First-principles data

r2SCAN meta-GGA run on Ca6La6ScGa6Al6Hf6SbO48 (P1), (001) surface finished: surface energy = 1.37 J/m^2
r2SCAN meta-GGA run on Mg3PdP2 (P-4m2), (101) surface (remark: may be polar) finished: surface energy = 0.67 J/m^2
r2SCAN meta-GGA run on Fe14GaAl (Cmmm), (010) surface finished: surface energy = 2.35 J/m^2
r2SCAN meta-GGA run on zincblende BeO, (110) surface finished: surface energy = 1.66 J/m^2
r²SCAN+rVV10 run on Mg3VS4 (Pm-3m), (210) surface finished: surface energy = 0.97 J/m^2
r²SCAN+rVV10 run on TlGeTe2 (P-42_1m), (110) surface finished: surface energy = 0.24 J/m^2
r2SCAN meta-GGA run on Ba2Ta2O7 (Cmcm), (010) surface finished: surface energy = 0.38 J/m^2
r2SCAN meta-GGA run on cubic Hf3N4, (110) surface finished: surface energy = 2.37 J/m^2